DFT results

ScAu5 (P-62m), (10-10) surface, 13.0 Å film / DFT-r2SCAN / vacuum work function: 4.71 eV
(110)-oriented Au4 Bi1 Pd5 surface (No. 123), 7.1-Å-thick slab / DFT-HSE06 (remark: doubtful: the cells may differ in a second way, such as a distortion that only some of them made, so their differences needn't come from the stated change) / vacuum work function: 4.96 eV
(100)-oriented Au2 Ca1 Ga1 Ge1 surface (No. 129), 6.4-Å-thick slab / DFT-HSE06 / vacuum work function: 3.99 eV
(110)-oriented Hf2 Ni1 Zr1 surface (No. 123), 8.9-Å-thick slab / mBEEF / vacuum work function: 3.70 eV